First-principles data

formula, case, functional, remark, C_Q (e²qQ/h) of ²H [MHz], EFG tensor asymmetry
amorphous Ga-Zn oxide (Ga:Zn = 2:1), "H atom (of a hydroxyl; nearest O at 0.974 and 1.95 Å; its O has Zn at 1.91 Å (which has 4 O), Ga at 2.03 Å (5 O)) at interstitial H (charge +1; as a hydroxyl; nearest metals Zn at 2.4 Å, Zn at 2.5 Å, Ga at 2.6 Å, Zn at 2.7 Å and Ga at 3.0 Å)", DFT-r2SCAN, "such values missed their lab check, which had only other elements; a learned potential made the glass; includes a lasting rearrangement of the glass", 0.262, 0.06